DFT results

PBEsol predicts that Cd4OS3 in Pmn2_1 (+3% uniaxial strain parallel to [100]) has a conduction-band effective mass of 0.09 m_0.
GFN1-xTB (tight binding) predicts that Pb3CdSe4 in I4/mmm (at 2 GPa) has a mean atomic volume of 25.2 Å^3/atom.
AM05 gives NbMn2Ga in Fm-3m (spins alternating (111) planes) (remark: doubtful: it includes the strain energy of another functional's geometry) an energy relative to the FM-initialized state of 98.32 meV per Mn atom.
r2SCAN predicts that ordered Al0.5Ga0.5 in Pm-3m has a mean density of states in a window of roughly ±0.2 eV centred on EF of 0.374 states/eV per atom, an average electron speed at the Fermi level of 17.40 10⁵ m/s and a ΔE relative to Amm2 of 54.32 meV/atom.
MS-B86bl gives MnRhNiGa in Pmmm a mean density of states in a window of roughly ±0.2 eV centred on EF of 0.342 states/eV per atom, an average electron speed at the Fermi level of 4.877 10⁵ m/s, a spin polarization near EF of 2.84 % and a largest atomic spin magnetic moment of 3.754 μ_B.
GLLB-SC gives GaAl2N3 in P3m1 a conduction-band effective mass of 0.27 m_0.
r2SCAN predicts that Ag9Cu in P4/m (-1.5% biaxial strain in the (100) plane) has a mean atomic volume of 16.6 Å^3/atom.
r2SCAN gives Sc3Zn2Si4 in C2/m an avg. NN distance at the Zn site (3 neighbors) of 2.385 Å.